r2SCAN meta-GGA predicts that an O atom (bonded to 2 In and 1 Ga; 3.77 Å from the defect) at interstitial H (charge -1; as H on metal; nearest metals In at 1.8 Å, Ga at 2.5 Å, Ga at 2.8 Å, Ga at 2.9 Å and Ga at 3.0 Å) in a-In-Ga-O (cation ratio In:Ga = 2:1) (remark: not checked against measurements; a learned potential made the glass; usually not the lowest form at this charge; includes a lasting rearrangement of the glass; without the cell's charged background, about 0.2 eV higher per unit of positive charge; with the core hole its sign may differ) has an initial-state O 1s binding-energy shift (relative to its element's mean in the defect-free film) of -0.35 eV and an initial-state O 1s binding-energy shift (relative to the same atom without the defect) of 0.09 eV.
r2SCAN meta-GGA gives an O atom (bonded to 1 In, 2 Ga and 1 Zn; 3.13 Å from the defect) at an O vacancy holding one H (charge -1; as H on metal; the missing O was bonded to 2 Ga and 1 Zn; nearest metals Ga at 1.5 Å, Ga at 1.5 Å, Zn at 2.0 Å, Zn at 3.8 Å and In at 3.8 Å) in a-InGaZnO4 (remark: not checked against measurements; a learned potential made the glass; metals trap two of the electrons, and in HSE06 such forms are almost never as stable as charge +1; without the cell's charged background, about 0.2 eV higher per unit of positive charge; with the core hole its sign may differ) an initial-state O 1s binding-energy shift (relative to its element's mean in the defect-free film) of 0.16 eV and an initial-state O 1s binding-energy shift (relative to the same atom without the defect) of -0.36 eV.
r2SCAN meta-GGA predicts that an O atom (bonded to 3 Ga; 2.31 Å from the defect) at an O vacancy holding two H (charge 0; as two H on metals; the missing O was bonded to 2 Ga; nearest metals Ga at 1.7 Å, Ga at 1.9 Å, Ga at 2.6 Å, In at 3.4 Å and In at 3.5 Å) in amorphous In-Ga oxide (In:Ga = 1:2) (remark: not checked against measurements; a learned potential made the glass; includes a lasting rearrangement of the glass; with the core hole its sign may differ) has an initial-state O 1s binding-energy shift (relative to its element's mean in the defect-free film) of 0.08 eV and an initial-state O 1s binding-energy shift (relative to the same atom without the defect) of 0.27 eV.